First-principles data

According to r²SCAN+rVV10, BaSr3Ir in Cmc2_1, no. 36 has a Fermi-level DOS including spin-orbit effects of 0.56 per eV per atom.
At the r²SCAN level, MnSnSb2O8 in Cmmm, no. 65 shows a Fermi-level DOS including spin-orbit effects of 0.13 per eV per atom.